DFT results

[hybrid DFT (HSE06)] O-deficient site (V_O) with added H close to the a-HfO2/a-InGa3Zn2O8 interface, z = 0.1 Å into amorphous HfO2, with z = 0 at interface 2 (remark: one site in one model; shallow levels aren't counted; the passivant doesn't stay bonded at the defect; a nearby site is lower; a lower state of another sort isn't counted): stable charge state q for any E_F in the a-InGa3Zn2O8 gap = 3 e